Computed values

We ran r2SCAN on r2SCAN+rVV10 geometries on a Cl atom (bonded to Ta; Cl-Ta 2.31 Å; one of 4 alike) of intact adsorbed TaCl5 on α-quartz SiO₂(0001) with a geminal silanol density of 9.7 nm⁻² (adsorbate coverage of 0.70 per nm²) and found that its Bader charge of Cl (ground state) is -0.51 e, its Bader charge of Cl (with the core hole, counting its charge) is 0.10 e, its adsorbate's gain of Bader electrons with the core hole (which overstates the charge transfer) is 0.08 and its range of the initial-state Cl 2p3/2 shifts over the like atoms (highest less lowest) is 0.08 eV.
We ran DFT (r2SCAN) on P incorporated on the Si sublattice paired with the C self-interstitial in 4H-silicon carbide (P6₃mc) (4H polytype, charge 0, Cs symmetry, local vibrational mode: the highest of 4, mainly a stretch of C-C) and found that its harmonic wavenumber is 1469 cm-1, its harmonic wavenumber (¹³C in place of ¹²C at the defect's C) is 1435 cm-1 and its harmonic wavenumber (¹³C in place of ¹²C at a C 1.40 Å from the defect's C) is 1449 cm-1.
When the surface reaction SiHCH₃_ads → CH₃_ads + SiH_ads on C54 TiSi₂(111), Si termination is calculated with rev-vdW-DF2 (remark: not checked against measurements), the reaction energy (each species adsorbed separately) is 0.29 eV.
We ran DFT (LDA) on wurtzite ZnO with 33.3% Mg on the cation sublattice ((0001) thin film, 0% epitaxial strain, one Zn₃₂Mg₁₆O₄₈ SQS supercell, lowest unconstrained path found for ferroelectric switching of 48 f.u.) (remark: not checked against measurements) and found that its switching barrier is 59.9 meV per formula unit.
When the reaction SiH2I2* → SiHI2* + H* on Cu(111) is calculated with RPBE//rev-vdW-DF2 (remark: the barrier may be far too high, as the path may not begin at the reactant's lowest pose; it probably has a faster way to split; only an estimate, as no saddle converged; a reactant or product has no intact minimum), the energy of the transition state relative to the gas-phase reactant is 0.00 eV.
We ran DFT (LDA) on wurtzite AlN with 4.17% Nd on the cation sublattice (fully relaxed, single Al₄₆Nd₂N₄₈ SQS, single domain) (remark: not checked against measurements) and found that its elastic constant C11 is 365 GPa, its elastic constant C12 is 141 GPa, its elastic constant C13 is 115 GPa, its elastic constant C33 is 347 GPa and its elastic constant C44 is 104 GPa.
When (benzene)(1,3-cyclohexadiene)ruthenium adsorbed on Co(0001), with a full layer of H in fcc hollows (adsorbed without dissociation, 1.19/nm²) is calculated with r2SCAN+rVV10, the net Bader charge on the adsorbate is 0.06 e, the work function change on adsorption is -0.62 eV and the magnitude of the adsorbate's Hirshfeld spin moment is 0.00 μB.
We ran ωB97M-V without VV10//ωB97X-D3(BJ) on gaseous In(NEtMe)2 (name: bis(ethylmethylamido)indium) and found that its dipole moment is 0.65 D.
When interstitial O in non-crystalline In-Ga oxide of metal ratio In:Ga = 1:1 (at a site where it rests at charge 0 as a peroxide ion, with O bonded to Ga at 1.89 Å, In at 2.21 Å, and O bonded to In at 2.15 Å, Ga at 2.27 Å, In at 2.37 Å, Fermi level at the conduction band minimum, against ½O2) is calculated with HISS (remark: a learned potential made the glass; not checked against measurements, and a related check on crystals missed; a single hole may be bound too weakly; one site in one model), the formation energy (charge -1) is 0.01 eV.
We ran rev-vdW-DF2 on r2SCAN+rVV10 geometries on the reaction Hf-O + H2O → Hf-OH + H-O of one molecule with one Hf-O bond in HfSiO₄ in non-crystalline form (for a single site chosen for its low-energy transition state, bond length 2.01 Å, the Hf under attack bound to 6 O and the departing O to 1 Si and 1 Hf at 103° to that bond) (remark: barely checked against measurements; a learned potential made the glass; other bonds change too; probably about 0.2 eV too low, to judge by coupled cluster on molecules; the search is unsure in glasses with a metal; next to no barrier is left with zero-point energy; the attacked bond doesn't fully break) and found that its activation barrier (from the molecule's lowest state beside the bond) is 0.05 eV.
When the gas-phase dissociative electron attachment e⁻ + CHF2Cl → CHF2⁻ + Cl is calculated with CCSD(T)//ωB97X-D3(BJ) (remark: not checked against measurements), the thermochemical threshold energy at 0 K is 2.94 eV.
We ran binary-encounter-Bethe (BEB) theory on Hartree-Fock orbitals with an ωB97M-V threshold on gaseous GaO (name: gallium monoxide) (remark: not checked against measurements) and found that its peak total electron-impact ionization cross section is 4.12 Å² and its electron energy at the peak of the ionization cross section is 86 eV.
We ran optB88-vdW//rev-vdW-DF2 on the reaction CCCHCC* → CHCC* + C2* on Sc/Si-terminated ScSi(010) (axes c < a < b) (remark: not checked against measurements; the program warned about an electronic state) and found that its reaction energy (each species adsorbed separately) is -0.17 eV.
We ran ωB97M-V//PBE0-D3(BJ) on the gas-phase reaction B(OEt)3 + NH3 → B(NH2)(OEt)2 + EtOH (remark: not checked against measurements) and found that its reaction enthalpy at 298 K is 37.8 kJ/mol, its Gibbs energy of reaction at 298 K and 1 bar is 26 kJ/mol, its Gibbs energy of reaction at 500 K and 1 bar is 16 kJ/mol and its Gibbs energy of reaction at 700 K and 1 bar is 6 kJ/mol.
We ran r2SCAN on PBEsol geometries on anti-site disordering in tetragonal molybdenum disilicide (I4/mmm) (long-range order parameter S = 0.90, with 1 fully ordered and 0 fully disordered) (remark: run without spin, though such a defect may be magnetic) and found that its density of states at the Fermi level is 0.21 states/(eV atom) and its energy above the perfect crystal is 0.167 eV/atom.
When an O atom (bonded to 1 In, 1 Ga and 1 Zn; 2.90 Å from the defect) at an O vacancy (charge 0; the missing O was bonded to 1 Ga and 3 Zn; nearest metals Zn at 1.5 Å, Ga at 1.5 Å, Zn at 2.0 Å, Zn at 2.3 Å and Zn at 3.4 Å) in non-crystalline In–Ga–Zn oxide with [In]:[Ga]:[Zn] = 1:3:6 is calculated with HSE06 on r2SCAN geometries (remark: such values missed their lab check; a learned potential made the glass), the quadrupole coupling C_Q of ¹⁷O is 5.89 MHz.